Formula, Space group, Case, Method, Remark, Result
Bi3In5S12, C2/m, "S on In's site, site 2a at 0 0 0, in the growth that favours it most", r2SCAN with HSE06 band edges, -, formation energy with Fermi level at valence band top (charge +1) 0.77 eV; formation energy with Fermi level at valence band top (charge 0) 1.52 eV; formation energy with Fermi level at valence band top (charge -1) 2.30 eV
Bi2O2Se, C2/c, "O on Se's site, in the growth that favours it most", r2SCAN+rVV10 with HSE06 band edges, further charges may be stable, formation energy with Fermi level at valence band top (charge +2) -0.72 eV; formation energy with Fermi level at valence band top (charge 0) 0.62 eV